Simulation summary

Q: What does DFT-PBEsol give for randomly placed Cu atoms on Al sites in copper dialuminide in I4/mcm (2.9 per 100 lattice sites, or 4% of the Al sites)?
A: The shortest distance from Cu to the nearest Cu is 2.37 Å, the shortest distance from Cu to the nearest Al is 2.50 Å and the shortest distance from Al to the nearest Al is 2.68 Å.

Q: What does DFT-r2SCAN give for Ge on Si's site next to a vacancy of N in beta-Si3N4 in P63/m (on the N site with 3 Si neighbours at a mean 1.73 Å, net spin 0 μB at charge +3 and 1 μB at charge +2) (remark: one charge is never the lowest (negative U); one vibration describes it poorly; one charge would lose its carrier to a band; such barriers missed their lab check, and real ones can be far lower)?
A: The classical capture barrier from the configuration-coordinate curves (hole capture at charge +2) is 0.59 eV.

Task: estimate the r2SCAN + Landauer transport result for an interstitial O atom at the (210) boundary of a Σ5 [001] symmetric tilt bicrystal of CsCl-type NiAl (2.73 solute atoms per nm²) (remark: this method missed its lab check on pure metals' clean boundaries; may not be converged).
Answer: specific resistance added to the clean boundary's 0.128 fΩ m², specific resistance 0.945 fΩ m², mean electron reflection probability 49.0 % and Landauer conductance per area 0.5186 ×10¹⁵ S/m²

Q: What does r2SCAN + transition-state theory with a kT/h prefactor give for an O vacancy near the interface of HfO2/SiO2 on Si0.75Ge0.25(001) strained to Si (0.7 Å into the amorphous SiO2 from interface 1, the upper (001) face of Si0.75Ge0.25 against SiO2, total charge +1, reaction: among the atoms of Si-H-Si, a step that breaks Si-H and forms Si-Si and O-H) (remark: one path at one site in one model; a more direct path may be much lower; not checked against measurements)?
A: The log10 of the zero-point-corrected forward rate per second (at 125 °C) is -15.6 and the log10 of the zero-point-corrected forward rate per second (at 400 °C) is -3.7.

Q: What does scalar-relativistic r2SCAN give for the carbon–copper neutral-atom pair in isolation (lowest electronic state found)?
A: The highest occupied orbital energy (0.4 Å apart) is -5.99 eV, the highest occupied orbital energy (0.45 Å apart) is -5.74 eV, the highest occupied orbital energy (0.5 Å apart) is -6.18 eV, the highest occupied orbital energy (0.6 Å apart) is -5.61 eV, the highest occupied orbital energy (0.7 Å apart) is -5.56 eV and the highest occupied orbital energy (0.8 Å apart) is -5.59 eV.

Task: estimate the DFT-r2SCAN result for a free-standing 0.65 nm diameter [100] nanowire of scandium trialuminide in Pm3̄m (8 atoms per repeat, as Al6Sc2, 300 K, current along the wire) (remark: not checked against measurements; another spin state competes).
Answer: ballistic conductance (Fermi level shifted by -0.2 eV) 2.62 G₀, ballistic conductance (Fermi level shifted by -0.1 eV) 3.87 G₀, ballistic conductance (Fermi level shifted by +0.1 eV) 2.46 G₀ and ballistic conductance (Fermi level shifted by +0.2 eV) 3.06 G₀

Task: estimate the DFT-PBEsol result for the band of the symmetric Si-H stretch of SiH3 bonded to Ge (one mode per cell) at the reacting site after the step SiH3Cl(g) → SiH3* + Cl* (at the two atoms of one dimer (bare Ge and bare Ge)) on otherwise H-passivated Si(001)-(2×1) surface (2.4 nm² cell) (remark: not checked against measurements; the product may have lower forms).
Answer: infrared intensity (per cell, field normal to the surface) 14 km/mol

Q: What does PBEsol on r2SCAN geometries give for the model's 6 O atoms bonded to two Hf and two W in the amorphous HfO2 in a stack of amorphous HfO2 between W(110) electrodes (remark: atoms' shifts narrowly missed their lab check; one small model of the interface; the stack has a lower, rebuilt form; the shift's zero is unsure by a few tenths of an eV)?
A: The mean initial-state O 1s binding-energy shift (relative to the mean line 3 to 5.5 Å from the metal in the amorphous HfO2) is 0.68 eV, the lowest initial-state O 1s binding-energy shift (relative to the mean line 3 to 5.5 Å from the metal in the amorphous HfO2) is 0.42 eV and the highest initial-state O 1s binding-energy shift (relative to the mean line 3 to 5.5 Å from the metal in the amorphous HfO2) is 0.79 eV.

Task: estimate the ωB97M-V/SMD//B3LYP-D4 result for the aqueous oxidation of the Si-H bond of Si(OSiH3)3-H (a cluster model of silicon's native oxide) by peracetic acid with HF (3 further explicit waters, etchant at 1 mol/L, its parts already together, multistep oxidation) (remark: this method missed its lab check).
Answer: electronic energy of the reactant complex relative to the separated reactants -28.8 kJ/mol, electronic energy of the first transition state relative to the separated reactants (Si-O forms and H transfer) 12.5 kJ/mol, electronic energy of the intermediate relative to the separated reactants (adduct) 6.9 kJ/mol, electronic energy of the second transition state relative to the separated reactants (H-O forms, Si-H breaks, O-O breaks and 2 H transfers) 47.5 kJ/mol and electronic energy of the product complex relative to the separated reactants -503.3 kJ/mol

Task: estimate the RPBE on r2SCAN+rVV10 geometries result for lone palladium adatom on suspended monolayer 1H-WSe₂ with one oxygen dopant replacing an Se atom of the upper face (remark: the same calculation in r2SCAN+rVV10 missed its lab check).
Answer: binding energy (at its deepest site, against the free atom, positive if bound) 1.19 eV, energy relative to the free atom (at the transition state for passing through) 2.83 eV, energy relative to an adatom on the pristine sheet (at its deepest site) -0.03 eV and energy relative to an adatom on the pristine sheet (at the transition state for passing through) 4.00 eV

Q: What does r2SCAN+rVV10//rev-vdW-DF2 give for C₂H₄ on Si-terminated Mo₅Si₃(110) (remark: the same calculation in rev-vdW-DF2 missed its lab check on binding energies)?
A: The harmonic free energy of adsorption at 10 Pa (200 °C) is -0.37 eV, the harmonic free energy of adsorption at 10 Pa (300 °C) is -0.12 eV and the harmonic free energy of adsorption at 10 Pa (400 °C) is 0.12 eV.

Task: estimate the HSE06 on r2SCAN geometries result for an O atom (of a hydroxyl; neighbours Ga at 2.13 Å (which has 5 O), In at 2.24 Å (5 O), In at 2.36 Å (6 O), In at 2.57 Å (6 O); H at 1.011 Å; 1.01 Å from the defect) at interstitial H (charge -1; as a hydroxyl; nearest metals Ga at 2.5 Å, In at 2.6 Å, In at 2.8 Å, In at 2.9 Å and In at 3.0 Å) in amorphous In-Ga oxide (In:Ga = 1:1) (remark: such values missed their lab check; a learned potential made the glass; metals trap two of the electrons, and in HSE06 such forms are almost never as stable as charge +1; includes a lasting rearrangement of the glass).
Answer: quadrupole coupling C_Q of ¹⁷O -4.14 MHz and field-gradient asymmetry η 0.64

Task: estimate the rev-vdW-DF2 on r2SCAN+rVV10 geometries result for the reaction Si-H + CH3OH → Si-OCH3 + H2 of one molecule with one Si-H bond in amorphous SiN:H network in which H makes up 20% of the atoms (Si₄₄N₆₂H₂₆ cell) (at one 1.47 Å bond picked as typical, with the attacked Si bonded to H at 1.47, N at 1.70, N at 1.73 and N at 1.78 Å, and the leaving H to 1 Si) (remark: the same calculation in r2SCAN+rVV10 missed its lab check on reaction energies; the glass is a bond-switching model).
Answer: reaction energy (from the free gas and the empty glass, with the by-product removed to the gas, negative if favourable) -0.54 eV

Q: What does PBEsol ΔSCF on r2SCAN+rVV10 geometries give for an S atom (in CH3O3S; bonded to 3 O and C) of reacted MeSO3H (split into CH3O3S (on Zr) and H (on O)) on surface-hydroxylated m-ZrO₂(1̄11) (4.5 OH_br/nm²) (coverage 0.75 per nm²) (remark: not checked against measurements; other products may be lower)?
A: The core-level S 2p3/2 binding-energy shift (relative to S bonded to 3 O and C in gaseous MeSO3H) is -1.33 eV.

Q: What does r2SCAN+rVV10 give for wz-ZnO:Li,B with 4.17% Li and 4.17% B as percentages of all cation sites (stress-free, one quasi-random Zn44Li2B2O48 cell, single domain) (remark: this method missed its lab check)?
A: The piezoelectric constant d33 is 11.7 pm/V, the piezoelectric constant d31 is -5.8 pm/V, the piezoelectric constant d15 is -13.3 pm/V and the piezoelectric constant d33,f of a clamped film (along c) is 5.80 pm/V.

Q: What does ωB97M-V/C-PCM//B3LYP-D4 give for the formation of SiF(CH₃)₂(OSiH₃) and SiH₃(OH) from Si(CH₃)₂(OSiH₃)₂ and HF in aqueous solution (undissociated molecules at 1 mol/L in pure water, no explicit solvent) (remark: checked against only a few measurements)?
A: The Gibbs energy of reaction at 25 °C is -30.3 kJ/mol.

Q: What does ωB97M-V//ωB97X-D3(BJ) give for the gas-phase ion-pair formation e⁻ + IrClBr → IrBr⁺ + Cl⁻ + e⁻ (remark: not checked against measurements)?
A: The thermochemical threshold energy at 0 K is 9.19 eV.

Q: What does r2SCAN on r2SCAN+rVV10 geometries give for a Si atom (in Cl2Si; bonded to 2 Cl, and to O and Si of the surface) of reacted SiCl2 (inserted into a surface Si-O bond) on amorphous SiO₂ bearing 4.1 OH groups per square nanometer (coverage 0.69 per nm²) (remark: one small patch, and a learned potential made the glass; the surface is metastable, as it has a lower form; other products may be lower)?
A: The Bader charge of Si (ground state) is 2.11 e, the Bader charge of Si (with the core hole, counting its charge) is 1.66 e and the adsorbate's gain of Bader electrons with the core hole (which overstates the charge transfer) is 0.77.

Task: estimate the transition-state theory on HSE06-D3(BJ)//r2SCAN+rVV10 result for the etch step (*Ge)3GeH + HCl(g) → (*Ge)2GeHCl + *GeH (HCl breaking the Ge-Ge back bond) on Ge(111) surface with each topmost Ge atom bonded to one H atom (1.25 nm² cell) (remark: r2SCAN+rVV10 missed its lab check on barriers).
Answer: log10 of the rate of crossing the barrier in s⁻¹ (from the gas at 1 Torr, per free site, 25 °C) -25.5, log10 of the rate of crossing the barrier in s⁻¹ (from the gas at 1 Torr, per free site, 250 °C) -13.2, log10 of the rate of crossing the barrier in s⁻¹ (from the gas at 1 Torr, per free site, 600 °C) -6.5, log10 of the rate constant of crossing the barrier in s⁻¹ (from the adsorbed state, 25 °C) -19.6 and log10 of the rate constant of crossing the barrier in s⁻¹ (from the adsorbed state, 250 °C) -6.2

Q: What does r2SCAN ΔSCF on r2SCAN+rVV10 geometries give for a surface Ir atom (bonded to O and 9 Ir, and to O of the adsorbate; 1.1 Å below the adsorbate-free surface's top heavy atom) beside intact adsorbed RuO4 on (2×2)-O_fcc/Ir(111) at θ_O = 0.25 (coverage 0.98 per nm²) (remark: its lab check passed, but had no case like this; a bond of the surface opens)?
A: The core-level Ir 4f7/2 binding energy (from the Fermi level, calibrated to one measured line) is 61.05 eV, the core-level Ir 4f7/2 binding-energy shift (relative to the substrate's own line) is 0.24 eV, the initial-state part of the Ir 4f7/2 shift (relative to the substrate's own line) is 0.16 eV and the final-state (screening) part of the Ir 4f7/2 shift (relative to the substrate's own line) is 0.08 eV.

Task: estimate the ωB97M-V/SMD//B3LYP-D4 result for the aqueous cleavage of the Si-O bond of Si(OH)3-OCH3 (a cluster model of deposited SiO2) by HF2⁻ (3 further explicit waters, etchant at 1 mol/L, associative path) (remark: this method missed its lab check).
Answer: Gibbs energy barrier at 25 °C (largest rise from the reactants or any minimum reached first) 54.4 kJ/mol, log10 of the Eyring rate per bond in s⁻¹ (25 °C, 1 mol/L of etchant) 3.3 and log10 of the second-order Eyring rate constant per bond in L mol⁻¹ s⁻¹ (25 °C, dilute limit) 3.3

Task: estimate the B2GP-PLYP-D3(BJ)//ωB97X-D3(BJ) result for the gas-phase dissociative electron attachment e⁻ + SiEt2Cl → SiEt2 + Cl⁻ (remark: not checked against measurements).
Answer: thermochemical threshold energy at 0 K 0.33 eV

Task: estimate the DFT-HSE06 result for O vacancy close to the GaN(0001)/Al₂O₃ interface (0.8 Å into the amorphous Al2O3 from interface 1, the Ga face, (0001), of GaN against Al2O3, at a site bonded to 2 Al + 1 Ga) (remark: one site in one model; a metastable level; this method missed its lab check; includes rebonding).
Answer: vertical level above valence band of GaN (charge +1 to 0) 3.23 eV, relaxation energy after the vertical transition (charge +1 to 0) 1.42 eV, vertical level above valence band of GaN (charge 0 to +1) 0.21 eV, relaxation energy after the vertical transition (charge 0 to +1) 1.61 eV and mass-weighted displacement ΔQ between the charge states (+1/0) 6.3 amu^½ Å

Task: estimate the DFT-r2SCAN result for an Ta atom inserted into amorphous Ta₅₀C₂₅N₂₅ (relaxed from the largest voids, mean over sites) (remark: a learned potential made the glass).
Answer: Bader charge of Ta (at the easiest hop's saddle) 1.38 e, Bader volume of Ta (at the easiest hop's saddle) 13.5 Å³, magnetic moment of Ta (at the easiest hop's saddle) 0.0 μB and distance from Ta to its nearest atom (at the easiest hop's saddle) 2.08 Å

Q: What does RPBE on rescaled r2SCAN geometries give for a free-standing 0.59 nm thick (101) film of MoSi2 in I4/mmm (6 atomic layers, both faces Si-terminated and cut 0.99 Å above the next Mo layer, with 7.4 O atoms/nm² adsorbed in an ordered layer on the top face)?
A: The density of states at the Fermi level (per atom of the conductor) is 0.826 states/(eV atom).

Task: estimate the DFT-HSE06 result for a Fᵢ-N_O pair in cubic indium oxide (charge -1, spin 1/2, about C1 symmetry, nucleus: O with 4 In at 2.17 to 2.21 Å, 2.8 Å from the atom with the most spin) (remark: a lower, rearranged state exists).
Answer: principal ¹⁷O hyperfine value (smallest in size) -5.22 MHz, principal ¹⁷O hyperfine value (middle in size) -5.57 MHz, principal ¹⁷O hyperfine value (largest in size) -24.9 MHz and core-polarization part of the isotropic ¹⁷O hyperfine coupling 5.19 MHz

Q: What does LAK on r2SCAN geometries give for an O atom (bonded to 4 Zn; 3.22 Å from the defect) at an O vacancy (charge +2; the missing O was bonded to 1 In and 2 Zn; nearest metals Zn at 2.2 Å, In at 2.6 Å, Zn at 2.9 Å, Zn at 3.2 Å and In at 3.2 Å) in amorphous phase of In-Ga-Zn-O with 3:1:2 cation stoichiometry (remark: such values missed their lab check; a learned potential made the glass)?
A: The quadrupole coupling C_Q of ¹⁷O is -1.05 MHz.

Task: estimate the DFT-r2SCAN result for an H atom (of a hydroxyl; nearest O at 0.978 and 1.75 Å; its O has In at 2.12 Å (which has 6 O), In at 2.23 Å (5 O), In at 2.58 Å (5 O)) at interstitial H (charge -1; as a hydroxyl; nearest metals Ga at 2.4 Å, In at 2.6 Å, In at 2.7 Å, Ga at 2.7 Å and Ga at 2.9 Å) in a-InGaZnO₄ (low density, 5.53 g/cc) (remark: such values missed their lab check, which had only other elements; a learned potential made the glass; metals trap two of the electrons, and in HSE06 such forms are almost never as stable as charge +1).
Answer: quadrupole coupling C_Q of ²H 0.245 MHz and field-gradient asymmetry η 0.10

Q: What does harmonic transition-state theory on optB88-vdW//rev-vdW-DF2 give for cleavage of oxygen from surface-bound WOF₂, with WF₂ and O both staying adsorbed, on tetragonal WSi₂(112) terminated by silicon (remark: the same calculation in rev-vdW-DF2 missed its lab check on barriers; the surface itself rearranges)?
A: The log10 of the backward rate constant in s⁻¹ (300 °C, per site at unit coverages) is 4.9.

Task: estimate the DFT-HSE06 result for the point defect Cu_Ti in tetragonal strontium titanate in I4/mcm (charge -1, spin 1, about C1 symmetry, nucleus: Cu with 6 O at 1.97 to 2.00 Å, part of the defect and with the most spin) (remark: transition-metal guests' couplings missed their lab check; much of the isotropic part may be the PAW potential's error; some of the distortion may be the host's own; the orbital term is left out, and may be large).
Answer: isotropic ⁶³Cu hyperfine coupling a -281 MHz

Task: estimate the harmonic transition-state theory on r2SCAN+rVV10//rev-vdW-DF2 result for BH₂N(CH₃)₂(a) → N(CH₃)₂(a) + BH₂(a) on the molybdenum (321) surface (remark: the same calculation in rev-vdW-DF2 missed its lab check on barriers).
Answer: log10 of the forward rate constant in s⁻¹ (200 °C) 4.4, log10 of the forward rate constant in s⁻¹ (300 °C) 6.1, log10 of the forward rate constant in s⁻¹ (400 °C) 7.2, log10 of the backward rate constant in s⁻¹ (300 °C, per site at unit coverages) -1.5 and log10 of the reaction probability per collision from the gas (300 °C) 0.0

Task: estimate the rev-vdW-DF2 result for Mg in place of one Pt atom 1.0 Å below the Si-terminated PtSi(011) surface (axes b < a < c, Mg relaxes off the site) (remark: this method missed its lab check on pure metals).
Answer: substitution energy (Mg taken from solid Mg, Pt returned to solid Pt) 0.62 eV and segregation energy (from the like site 4.0 Å deep, negative if this site is favored) -0.92 eV